Calculations on the band of the Si-H stretch of SiH bonded to three Si (one mode per cell) at the reacting site after the step AsH3(g) → AsH2* + H* (at the two atoms of one dimer (bare Si and bare Si)) on clean Si0.75Ge0.25(001)-2×1 (2.4 nm² cell) with DFT-PBEsol (remark: not checked against measurements; the product may have lower forms) yield an infrared band strength per cell for out-of-plane polarisation of 9.7 km/mol.

With RPBE//rev-vdW-DF2, we obtain for the reaction Ru(CH2CHCHCH2)(CO)3* → Ru(CH2CHCHCH2)(CO)2* + CO* on Ru(0001) precovered with 7.5 CO per nm² (1.59 nm² cell) (remark: the saddle has no imaginary mode on a rigid slab; it binds differently on the clean surface; the top lies below the separated reactants or products) a coverage-induced shift of the transition-state energy from its clean-surface value, both relative to the gas phase of 1.67 eV.